Computed values

The band of the bend of SiH bonded to three Si (mixed with the bend of H bonded to Ge and Si; 2 modes per cell) at the reacting site after the step GeH3* → GeH* + H2(g) (at two bonded surface atoms (Si-GeH3 and Si-H)) on Si(110) with adsorbed H covering the rest of the surface (cell covering 1.3 square nanometres) was studied in rev-vdW-DF2 (remark: not checked against measurements; the product may have lower forms), where its infrared band strength per cell for out-of-plane polarisation equals 1.1 km/mol.

The band of the O-H stretch of hydrogen-bonded OH bonded to Si (the lower in wavenumber of 2 such; one mode per cell) at the reacting site before the step O-H* + SiH3(NiPr2) → O-SiH3* + HNiPr2 on a-SiO2 with 4.1 surface OH sites per nm² (cell covering 1.5 square nanometres) was studied in rev-vdW-DF2 (remark: not checked against measurements; one small patch, and a learned potential made the glass), where its infrared band strength per cell for out-of-plane polarisation equals 30 km/mol.